DFT results

We ran r2SCAN+rVV10 on Ba3Ta2S8 (R-3m) and found that its effective mass of electrons is 1.20 m_0.

We ran DFT-r2SCAN on V2Li5N5 (C2/m, no. 12) and found that its convex hull distance ΔE_hull is 45 meV per atom, its cohesive energy of the solid is 4.39 eV per atom and its crystal density is 2.92 g cm⁻³.

When GaAuTi2 (Cmmm, no. 65) is calculated with DFT-r2SCAN, the mean Ti Bader volume is 11.4 Å^3, the mean Au Bader volume is 23.4 Å^3 and the mean Ga Bader volume is 19.1 Å^3.

When Rh2Co2Zr7 (Imm2, no. 44) is calculated with DFT-r2SCAN, the V_zz(Co) is 6.04 ×10²¹ V/m², the Co-site field-gradient asymmetry parameter is 0.42, the magnitude of the Co quadrupole coupling constant is 61.4 MHz and the position of the highest-frequency peak in the cobalt NQR spectrum is 12.9 MHz.